DFT results

crystal, space group, system, method, result
MnClF, Pmmn, -, r2SCAN+rVV10, density 3.26 g/cm³; cohesive energy 4.12 eV/atom
Ba3ZrO5, I4/mcm, -, DFT (r2SCAN), volume 18.7 Å³/atom
Ba2Bi, I4/mmm, -, DFT (PBE), magnetic moment 0.00 μB/atom
NiPtGe, Pnma, -, DFT (r2SCAN), formation energy -0.34 eV/atom
DyScNi4, F-43m, -, DFT (r2SCAN), formation energy -0.45 eV/atom
Ti5Rh4Bi2, I4/mmm, (001) surface, r2SCAN+rVV10, surface energy 0.22 J/m2
Zr2Ti5N8, C2/m, -, DFT (r2SCAN), density 5.52 g/cm³; cohesive energy 6.69 eV/atom; states at Fermi level 0.31 per eV per atom
Rh/Cu/Ru(0001), -, -, our DFT code (PBE), d-band centre -1.53 eV; lowest exchange energy with the second layer -0.61 eV; overpotential of oxygen reduction 1.26 V; overpotential of hydrogen evolution 0.54 V; dissolution potential 0.667 V
Ba3NiCuGe, P63mc, -, "the learned potential PET-OMATPES, at its own relaxed structure and not DFT's", "volume in a learned potential, at its own relaxed structure 30.28 Å³ per atom; formation energy in a learned potential, at its own relaxed structures -0.303 eV per atom; energy above rivals in a learned potential, at its own relaxed structures 87 meV per atom"
BaNiP (0001), P63/mmc, no spin, DFT (PBE), surface energy 0.86 J/m2
BaIn2Te4, P4/nbm, -, r2SCAN+rVV10, density 5.56 g/cm³; energy above competing phases -56 meV/atom; cohesive energy 3.46 eV/atom
smithsonite (zinc(II) carbonate), R-3c, -, hybrid DFT (HSE06), calculated least direct gap 6.82 eV
Al2H3F3, R32, -, DFT (r2SCAN), magnetic moment 0.00 μB/atom
Ba2P7I, P21/m, -, r2SCAN+rVV10, density 3.87 g/cm³; energy above competing phases -34 meV/atom; cohesive energy 3.95 eV/atom
Cs2LaGaO4, I-4, -, DFT (r2SCAN), magnetic moment 0.00 μB/atom
Er3Pt2, R-3, -, DFT (r2SCAN), volume 23.3 Å³/atom
Zr in Cu at 540 °C, -, -, VASP (PBE), solute-vacancy binding energy 0.335 eV; solute's relaxation volume 12.9 Å³; activation energy of the solute's diffusion 1.46 eV; log10 of the solute's D in cm²/s -11.11
W3B2, Cmmm, -, DFT (r2SCAN), magnetic moment 0.00 μB/atom
monoclinic GaAlO3, -, -, r2SCAN+rVV10, magnetic moment 0.00 μB/atom
V2Co2B6H, Amm2, -, DFT (r2SCAN), volume 7.2 Å³/atom
K2W3P3, P-6m2, -, DFT (PBE), magnetic moment 0.00 μB/atom
Bi3O2Cl5, P-1, -, HSE06+D3, calculated band gap 3.82 eV
NpGa2Si, P4/mmm, -, DFT (r2SCAN), largest atomic moment 3.28 μB; magnetisation 0.00 T; size of the spin polarisation at Fermi level 0.0 %; lead of parallel spins over the best other order -81 meV per magnetic atom
PtBeSi (010), Pnma, -, DFT (r2SCAN), work function 4.94 eV